Computed values

formula & system & functional & remark & result \\
\hline
low-density a-InGaZnO$_4$ model with ρ = 5.53 g·cm⁻³ & Ga atom (bonded to 4 O at 1.79 to 1.90 Å), pristine, quenched model 3 & r2SCAN & such values missed their lab check; a learned potential made the glass & ⁷¹Ga QCC (C_Q) -16.7 MHz; electric-field-gradient (EFG) asymmetry η 0.78 \\
glassy Ga$_2$O$_3$ & Ga atom (bonded to 4 O; 3.78 Å from the defect) at interstitial H (charge -1; as a hydroxyl; nearest metals Ga at 2.4 Å, Ga at 2.7 Å, Ga at 2.8 Å, Ga at 2.9 Å and Ga at 3.1 Å) & HSE06 on r2SCAN geometries & such values missed their lab check; a learned potential made the glass; metals trap two of the electrons, and in HSE06 such forms are almost never as stable as charge +1 & ⁷¹Ga QCC (C_Q) -12.6 MHz \\
a-InGaZnO (In:Ga:Zn = 2:1:1) & Ga atom (bonded to 5 O; 1.96 Å from the defect) at an O vacancy (charge +2; the missing O was bonded to 1 In, 1 Ga and 2 Zn; nearest metals Zn at 1.9 Å, Ga at 2.0 Å, In at 2.0 Å, Zn at 2.7 Å and Zn at 3.7 Å) & r2SCAN & such values missed their lab check; a learned potential made the glass; includes a lasting rearrangement of the glass & ⁷¹Ga QCC (C_Q) 26.9 MHz; electric-field-gradient (EFG) asymmetry η 0.21 \\
a-InGaZnO (In:Ga:Zn = 1:1:4) & Ga atom (bonded to 4 O at 1.82 to 1.90 Å), pristine, quenched model 4 & r2SCAN with semicore states & such values missed their lab check; a learned potential made the glass & ⁷¹Ga QCC (C_Q) -20.6 MHz \\
a-InGaZnO (In:Ga:Zn = 1:3:6) & Ga atom (bonded to 4 O at 1.84 to 1.91 Å) (the lower in coupling of 2 such), pristine, quenched model 3 & r2SCAN & such values missed their lab check; a learned potential made the glass & ⁷¹Ga QCC (C_Q) -4.9 MHz; electric-field-gradient (EFG) asymmetry η 0.25 \\
amorphous In-Ga-Zn oxide (In:Ga:Zn = 1:2:1) & Ga atom (bonded to 4 O at 1.83 to 1.89 Å) (the lower in coupling of 2 such), defect-free, quenched sample 2 & r2SCAN with semicore states & such values missed their lab check; a learned potential made the glass & ⁷¹Ga QCC (C_Q) -19.3 MHz \\
a-InGaZnO (In:Ga:Zn = 2:2:1) & Ga atom (bonded to 5 O at 1.87 to 1.97 Å), pristine, quenched model 6 & LAK on r2SCAN geometries & such values missed their lab check; a learned potential made the glass & ⁷¹Ga QCC (C_Q) 16.4 MHz \\
a-InGaZnO (In:Ga:Zn = 10:1:1) & Ga atom (bonded to 4 O; 3.92 Å from the defect) at an O vacancy (charge +2; the missing O was bonded to 3 In; nearest metals In at 2.3 Å, In at 2.5 Å, In at 3.0 Å, In at 3.2 Å and In at 3.5 Å) & r2SCAN & such values missed their lab check; a learned potential made the glass; the sign means little, as η is near 1 & ⁷¹Ga QCC (C_Q) 11.3 MHz; electric-field-gradient (EFG) asymmetry η 1 \\
amorphous In-Ga-Zn oxide (In:Ga:Zn = 5:1:6) & Ga atom (with a share of the trapped electrons; neighbours O at 1.81 and 1.87 Å; nearest metal In at 2.80 Å; 2.3 Å from the defect) at an O vacancy holding one H (charge -1; as H on metal; the missing O was bonded to 1 In, 1 Ga and 2 Zn; nearest metals Zn at 2.0 Å, In at 2.1 Å, Zn at 2.3 Å, Ga at 2.4 Å and Zn at 2.9 Å) & LAK on r2SCAN geometries & such values missed their lab check; a learned potential made the glass; it may ionize in a larger cell; metals trap two of the electrons, and in HSE06 such forms are almost never as stable as charge +1 & ⁷¹Ga QCC (C_Q) 50.4 MHz; electric-field-gradient (EFG) asymmetry η 0.34 \\
indium gallium oxide (amorphous, 1 In per 5 Ga) & Ga atom (bonded to 4 O at 1.84 to 1.87 Å), pristine, quenched model 1 & LAK on r2SCAN geometries & such values missed their lab check; a learned potential made the glass & ⁷¹Ga QCC (C_Q) -18.5 MHz \\
amorphous In-Ga oxide (In:Ga = 1:1) & Ga atom (neighbours O at 1.79, 1.85 and 1.87 Å; H at 1.65 Å; nearest metal Ga at 2.83 Å; 1.65 Å from the defect) at an O vacancy holding two H (charge +2; as one H on metal and a hydroxyl; the missing O was bonded to 1 In and 2 Ga; nearest metals In at 2.0 Å, Ga at 2.2 Å, Ga at 2.2 Å, Ga at 3.2 Å and In at 3.3 Å) & r2SCAN & such values missed their lab check; a learned potential made the glass; the structure isn't a minimum in HSE06; the sign means little, as η is near 1 & ⁷¹Ga QCC (C_Q) -24.2 MHz; electric-field-gradient (EFG) asymmetry η 0.99 \\
a-InGaZnO (In:Ga:Zn = 1:3:2) & Ga atom (bonded to 4 O at 1.85 to 1.88 Å), pristine, quenched model 5 & r2SCAN with semicore states & such values missed their lab check; a learned potential made the glass; the sign means little, as η is near 1 & ⁷¹Ga QCC (C_Q) 12.6 MHz \\
indium gallium oxide (amorphous, 1 In per 2 Ga) & Ga atom (neighbours O at 1.81, 1.84, 1.93 and 2.15 Å; H at 1.72 Å; nearest metal Ga at 2.80 Å; 1.72 Å from the defect) at an O vacancy holding two H (charge +2; as one H on metal and a hydroxyl; the missing O was bonded to 4 Ga; nearest metals Ga at 1.8 Å, Ga at 2.0 Å, Ga at 2.2 Å, Ga at 2.2 Å and Ga at 3.3 Å) & r2SCAN & such values missed their lab check; a learned potential made the glass & ⁷¹Ga QCC (C_Q) -26.0 MHz; electric-field-gradient (EFG) asymmetry η 0.54 \\